Computed values

Ni2SSe (P4mm), sheet, 5 layers | rev-vdW-DF2 | average DOS within approximately ±0.2 eV of the Fermi level: 1.201 states/eV per atom